crystal  space group  case  theory  remark  binding energy (positive if they attract) [eV]
cubic Cu  Fm-3m, No. 225  Mg-F pair (Mg on Cu's site and F on Cu's site), 108-site supercell, 1.90 Å apart, on lattice sites 2.53 Å apart, sharing 4 host neighbours  r2SCAN meta-GGA  this method missed its lab check on indium's pairs in Cu and Ag  0.751